First-principles data

Ti3GaC (Cmcm), -1.6% uniaxial strain along [001] by r²SCAN+SOC -> average volume per atom 13.9 A^3/atom
Hg$_{3}$Zn$_{2}$Al intermetallic (No. 65) by r²SCAN -> average volume per atom 19.8 A^3/atom
CdZn$_{2}$SeTe$_{2}$ (No. 156) by HSE06 -> average electron effective mass 0.12 m_0
CoNiZn$_{2}$ intermetallic (No. 123) by GGA-PBEsol -> E$_{form}$ -0.12 eV atom⁻¹
hafnium zirconium tantalum nitride HfZr$_{3}$Ta$_{2}$N$_{6}$ (No. 5) by r²SCAN -> E$_{form}$ -1.62 eV atom⁻¹
vanadium niobium carbide VNbC$_{2}$ (No. 166) by PET-OMat-S (machine-learned potential) -> average volume per atom 10.3 A^3/atom
Nb3Co4Cu (I4/mmm) by r²SCAN -> lowest optical-branch frequency at the BZ center (negative for an imaginary mode) 113.7 cm^-1
YScIn2N4 (P2/m), -1.2% biaxial strain in the (001) plane by mBJ -> calculated minimum vertical band gap 3.004 eV
ε-titanium monoxide, +4.5% biaxial strain in the (0001) plane by GGA-PBEsol (remark: without LO-TO splitting) -> ω$_{max}$(Γ) 521 cm^-1
Ca$_{2}$MgNSb (No. 123) by SCAN+rVV10 -> average volume per atom 20.5 A^3/atom
Au5InP (P4/mmm) by r²SCAN+rVV10 -> E$_{form}$ 0.05 eV atom⁻¹
ScRhPtSn intermetallic (No. 119) by PET-MAD-S 1.6 (machine-learned potential) -> incompressibility 145 GPa
Zr$_{2}$V$_{2}$CN$_{3}$ (No. 6) by PBEsol+DMFT -> calculated band-gap energy 0.00 eV
cadmium hafnium nitride CdHf$_{3}$N$_{4}$ (No. 221) by BEEF-vdW (remark: without LO-TO splitting) -> ω$_{max}$(Γ) 551 cm^-1
ScFBrI (No. 160) by rVV10 -> C$_{33}$ 38.04 GPa, C$_{44}$ 6.72 GPa, isotropic Poisson ratio (VRH) 0.332
Ca3Zn2Ga (P4/mmm), +1% biaxial strain in the (100) plane by PET-OMAD-S (machine-learned potential) -> lowest optical-branch frequency at the BZ center (negative for an imaginary mode) 82.19 cm^-1